## FeRhAl₂(301) (I4/mmm, #139)
r²SCAN results
surface energy: 2.16 J/m²

## TaMoC(201) (C2/m, #12)
r²SCAN results
surface energy: 2.98 J/m²

## Tl₂Sn₂S₃(110) (I2₁3, #199)
r2SCAN+rVV10 results
surface energy: 0.27 J/m²

## Mo₃Cr(113) (P4/nmm, #129)
r²SCAN results
surface energy: 3.09 J/m²

## NdNiSb(100) (F4̄3m, #216), non-spin-polarized
r²SCAN results
surface energy: 1.10 J/m²

## Ge₂TcO₆(011) (P2₁/c, #14)
r²SCAN results
surface energy: 1.48 J/m²

## In₅BiSb₃As(011̄2) (R3m, #160)
r2SCAN+rVV10 results
surface energy: 0.54 J/m²

## Be₂ZnP₂(201) (P4̄m2, #115)
r²SCAN results
surface energy: 0.64 J/m²